First-principles data

With LAK on r²SCAN geometries, we obtain for a Ga atom (neighbours O at 1.85, 1.90 and 1.93 Å; H at 1.76 Å; nearest metal Ga at 2.89 Å; 1.75 Å from the defect) at an O vacancy holding one H (charge 0; as H on metal; the missing O was bonded to 3 Ga; nearest metals Ga at 1.7 Å, Ga at 1.8 Å, Ga at 2.1 Å, Ga at 3.4 Å and Ga at 3.4 Å) in a-Ga2O3 (remark: not checked against measurements; a learned potential made the glass; the isotropic part lacks core polarization; this form is never the stable one in HSE06) an A_iso(⁶⁹Ga) of 437 MHz, a principal hyperfine parameter Aii(⁶⁹Ga), smallest by absolute value of 409 MHz, a principal ⁶⁹Ga HFCC (middle in magnitude) of 412 MHz and a principal ⁶⁹Ga hyperfine coupling constant of largest magnitude of 491 MHz.
Calculations on a Ga atom (neighbours O at 1.88, 1.89, 1.92, 2.02 and 2.30 Å; H at 1.90 Å; nearest metal Zn at 2.84 Å; 1.9 Å from the defect) at an O vacancy holding one H (charge 0; as H on metal; the missing O was bonded to 3 Ga; nearest metals Ga at 1.8 Å, Ga at 2.0 Å, Ga at 2.1 Å, Ga at 3.2 Å and Ga at 3.4 Å) in amorphous Ga-Zn oxide (Ga:Zn = 5:1) with LAK on r²SCAN geometries (remark: not checked against measurements; a learned potential made the glass; it may ionize in a larger cell; the isotropic part lacks core polarization; this form is never the stable one in HSE06) yield an A_iso(⁶⁹Ga) of 96.0 MHz, a principal hyperfine parameter Aii(⁶⁹Ga), smallest by absolute value of 90.0 MHz, a principal ⁶⁹Ga HFCC (middle in magnitude) of 91.0 MHz and a principal ⁶⁹Ga hyperfine coupling constant of largest magnitude of 106 MHz.
Calculations on the metal with the most spin at an O vacancy (charge +1) in amorphous InGaZnO4 of low density (4.75 g/cm³) with r2SCAN (remark: not checked against measurements; a learned potential made the glass; this method's Ga and In couplings were 30 to 70% too small in two measured radicals; the isotropic part lacks core polarization; such forms are almost never the stable ones) yield an isotropic ⁶⁹Ga hyperfine coupling (mean over 11 sites where that is Ga) of 1501 MHz, an isotropic ⁶⁹Ga hyperfine coupling (lowest of 11 sites where that is Ga) of 932 MHz, an isotropic ⁶⁹Ga hyperfine coupling (highest of 11 sites where that is Ga) of 2964 MHz and a scatter (1σ) of the isotropic ⁶⁹Ga hyperfine coupling (over 11 sites where that is Ga) of 666 MHz.
Calculations on a Ga atom (neighbours O at 1.81, 1.86 and 1.87 Å; nearest metal Ga at 2.69 Å; 1.21 Å from the defect) at an O vacancy (charge +1; the missing O was bonded to 3 Ga; nearest metals Ga at 1.2 Å, Ga at 1.8 Å, Ga at 3.3 Å, Ga at 3.6 Å and Ga at 3.6 Å) in amorphous indium gallium oxide with an atomic In:Ga ratio of 1:5 with LAK on r²SCAN geometries (remark: not checked against measurements; a learned potential made the glass; the isotropic part lacks core polarization; this form is never the stable one in HSE06) yield an A_iso(⁶⁹Ga) of 1160 MHz, a principal hyperfine parameter Aii(⁶⁹Ga), smallest by absolute value of 1110 MHz, a principal ⁶⁹Ga HFCC (middle in magnitude) of 1116 MHz and a principal ⁶⁹Ga hyperfine coupling constant of largest magnitude of 1253 MHz.
Calculations on a Ga atom (neighbours O at 1.84, 1.85, 1.89 and 1.95 Å; nearest metal Zn at 3.09 Å; 2.03 Å from the defect) at an O vacancy (charge +1; the missing O was bonded to 3 Ga; nearest metals Ga at 1.8 Å, Ga at 2.0 Å, Ga at 2.2 Å, Ga at 3.1 Å and Zn at 3.1 Å) in amorphous 1:4:1 indium-gallium-zinc oxide with LAK on r²SCAN geometries (remark: not checked against measurements; a learned potential made the glass; it may ionize in a larger cell; the isotropic part lacks core polarization; this form is never the stable one in HSE06) yield an A_iso(⁶⁹Ga) of 131 MHz, a principal hyperfine parameter Aii(⁶⁹Ga), smallest by absolute value of 126 MHz, a principal ⁶⁹Ga HFCC (middle in magnitude) of 127 MHz and a principal ⁶⁹Ga hyperfine coupling constant of largest magnitude of 140 MHz.
Calculations on a Ga atom (neighbours O at 1.85, 1.91 and 1.93 Å; nearest metal Zn at 2.96 Å; 1.78 Å from the defect) with the most spin in its sphere at an O vacancy (charge +1; the missing O was bonded to 1 In and 2 Ga; nearest metals Ga at 1.8 Å, Ga at 2.3 Å, In at 3.3 Å, In at 3.3 Å and Ga at 3.5 Å) in amorphous 1:2:1 indium-gallium-zinc oxide with r2SCAN (remark: not checked against measurements; a learned potential made the glass; this method's Ga and In couplings were 30 to 70% too small in two measured radicals; the isotropic part lacks core polarization; this form is never the stable one in HSE06) yield an A_iso(⁶⁹Ga) of 3563 MHz, a principal hyperfine parameter Aii(⁶⁹Ga), smallest by absolute value of 3482 MHz, a principal ⁶⁹Ga HFCC (middle in magnitude) of 3483 MHz and a principal ⁶⁹Ga hyperfine coupling constant of largest magnitude of 3725 MHz.
With HSE06 on r²SCAN geometries, we obtain for a Ga atom (neighbours O at 1.85, 1.86 and 1.86 Å; nearest metal In at 2.89 Å; 1.96 Å from the defect) with the most spin in its sphere at an O vacancy holding one H (charge 0; as H on metal; the missing O was bonded to 1 In, 2 Ga and 1 Zn; nearest metals In at 1.8 Å, Ga at 2.0 Å, Zn at 2.2 Å, Ga at 2.5 Å and Ga at 3.5 Å) in amorphous In-Ga-Zn oxide (In:Ga:Zn = 3:2:1) (remark: not checked against measurements; a learned potential made the glass; it may ionize in a larger cell; this method's Ga and In couplings were 30 to 70% too small in two measured radicals; the isotropic part lacks core polarization; this form is never the stable one in HSE06) an A_iso(⁶⁹Ga) of 1209 MHz, a principal hyperfine parameter Aii(⁶⁹Ga), smallest by absolute value of 1158 MHz, a principal ⁶⁹Ga HFCC (middle in magnitude) of 1159 MHz and a principal ⁶⁹Ga hyperfine coupling constant of largest magnitude of 1309 MHz.
With HSE06 on r²SCAN geometries, we obtain for a Ga atom (neighbours O at 1.80, 1.82, 1.87 and 1.91 Å; nearest metal Ga at 3.20 Å; 4.25 Å from the defect) at an O vacancy (charge +1; the missing O was bonded to 2 Ga and 1 Zn; nearest metals Zn at 1.9 Å, Ga at 1.9 Å, Ga at 2.5 Å, Ga at 3.1 Å and Ga at 3.2 Å) in amorphous Ga-Zn oxide (Ga:Zn = 2:1) (remark: not checked against measurements; a learned potential made the glass; this method's Ga and In couplings were 30 to 70% too small in two measured radicals; the isotropic part lacks core polarization; this form is never the stable one in HSE06) an A_iso(⁶⁹Ga) of 55.3 MHz, a principal hyperfine parameter Aii(⁶⁹Ga), smallest by absolute value of 51.9 MHz, a principal ⁶⁹Ga HFCC (middle in magnitude) of 52.2 MHz and a principal ⁶⁹Ga hyperfine coupling constant of largest magnitude of 62.0 MHz.
Calculations on a Ga atom (neighbours O at 1.83, 1.86 and 1.92 Å; nearest metal Zn at 2.84 Å; 1.91 Å from the defect) with the most spin in its sphere at an O vacancy holding one H (charge 0; as H on metal; the missing O was bonded to 2 Ga and 1 Zn; nearest metals Zn at 1.8 Å, Ga at 1.9 Å, Ga at 2.1 Å, Zn at 3.4 Å and Ga at 3.5 Å) in amorphous gallium zinc oxide with an atomic Ga:Zn ratio of 1:1 with r2SCAN (remark: not checked against measurements; a learned potential made the glass; this method's Ga and In couplings were 30 to 70% too small in two measured radicals; the isotropic part lacks core polarization; this form is never the stable one in HSE06) yield an A_iso(⁶⁹Ga) of 2590 MHz, a principal hyperfine parameter Aii(⁶⁹Ga), smallest by absolute value of 2511 MHz, a principal ⁶⁹Ga HFCC (middle in magnitude) of 2512 MHz and a principal ⁶⁹Ga hyperfine coupling constant of largest magnitude of 2747 MHz.
With LAK on r²SCAN geometries, we obtain for a Ga atom (neighbours O at 1.84, 1.86, 1.91 and 1.93 Å; nearest metal Ga at 3.23 Å; 4.41 Å from the defect) at an O vacancy (charge +1; the missing O was bonded to 3 In and 1 Ga; nearest metals Ga at 1.8 Å, In at 2.3 Å, In at 2.6 Å, In at 2.7 Å and Ga at 3.6 Å) in amorphous indium gallium oxide with an atomic In:Ga ratio of 1:1 (remark: not checked against measurements; a learned potential made the glass; the isotropic part lacks core polarization; this form is never the stable one in HSE06) an A_iso(⁶⁹Ga) of 90.0 MHz, a principal hyperfine parameter Aii(⁶⁹Ga), smallest by absolute value of 86.0 MHz, a principal ⁶⁹Ga HFCC (middle in magnitude) of 86.0 MHz and a principal ⁶⁹Ga hyperfine coupling constant of largest magnitude of 98.0 MHz.
With r2SCAN, we obtain for a Ga atom (neighbours O at 1.81, 1.84, 1.85 and 1.90 Å; nearest metal Ga at 2.81 Å; 4.28 Å from the defect) at interstitial H (charge 0; as H on metal; nearest metals Zn at 1.7 Å, Ga at 2.8 Å, Ga at 2.8 Å, Zn at 3.0 Å and Zn at 3.1 Å) in amorphous In-Ga-Zn oxide (In:Ga:Zn = 1:3:2) (remark: a learned potential made the glass; the structure isn't a minimum in HSE06; this method's Ga and In couplings were 30 to 70% too small in two measured radicals; the isotropic part lacks core polarization; this form is never the stable one in HSE06) an A_iso(⁶⁹Ga) of 33.5 MHz, a principal hyperfine parameter Aii(⁶⁹Ga), smallest by absolute value of 30.3 MHz, a principal ⁶⁹Ga HFCC (middle in magnitude) of 30.9 MHz and a principal ⁶⁹Ga hyperfine coupling constant of largest magnitude of 39.4 MHz.